Computed values

## Nb3Pt2Ta3 (R32)
HSE results
near-Fermi-level density of states (DOS, window half-width ≈ 0.2 eV): 0.784 states/eV per atom

## Hf4NiAl (P4/mcc)
GGA-PBEsol results
volume: 18.6 Å3/atom

## TaNb3Ti2C6 (C2/m), (100) surface, 9.3 Å film
MACE-MPA-0 (machine-learned potential) results
E_surf: 2.70 J/m²

## InN3ScY (Pmmn)
PET-OMat-S (machine-learned potential) results
lowest optical phonon frequency at Γ (imaginary shown as negative): 81.32 1/cm

## CaCuGa2Pt(100) surface (P4/nmm), 4.3 Å thick
SG4 results
remark: doubtful: the cells may differ in a second way, such as a distortion that only some of them made, so their differences needn't come from the stated change
near-Fermi-level density of states (DOS, window half-width ≈ 0.2 eV): 0.568 states/eV per atom

## Ba2O7Ta2 (C2/m)
MGGAC results
conduction-band effective mass: 0.56 m_e

## Al5Co4Cu (P4/mmm), point defect Sn_Al (site 1 of 3), Sn doping level: 10%
HSE results
near-Fermi-level density of states (DOS, window half-width ≈ 0.4 eV): 0.261 states/eV per atom

## AsCdPPb(010) surface (Cc), 8.6 Å thick
r2SCANh results
ionisation energy: 5.37 eV

## AlCuHg2Se4 (I-4), point defect Ga_Hg (site 1 of 2), substituted fraction x = 1/8
GGA-PBEsol results
calculated gap between the highest occupied and lowest unoccupied levels: 0.000 eV

## platinum digermanide (PtGe2), (110) slab, with a thickness of about 11 Å
HSE results
calculated energy gap: 0.00 eV

## AlGe2O7Y (C2), neutral point defect V_Ge, 33-atom supercell, elemental reference states
LAK results
remark: doubtful: it includes the strain energy of another functional's geometry
formation energy: 10.86 eV

## AlV3 (P4/mmm), point defect Ti_V (9-fold site), substituted fraction x = 1/24
HSE results
near-Fermi-level density of states (DOS, window half-width ≈ 0.4 eV): 0.512 states/eV per atom

## Al2C4W3Zr3 (P3m1), neutral point defect V_Al (next to 6 Al, 3 W and 3 Zr), 48-atom supercell, elemental reference states
r2SCAN+rVV10 results
formation energy: 3.40 eV

## Al5Co (P-3m1)
PBEsol+DMFT results
largest long-lived d-shell local moment in the paramagnetic state: 0.341 μB
largest instantaneous d-shell magnetic moment: 1.407 μB

## In2HfSiO7 (Cm)
LDA results
remark: doubtful
hole eff. mass (directional harmonic avg.): 2.610 m_e

## Rh8V (I4/mmm)
r²SCAN results
volume: 13.6 Å3/atom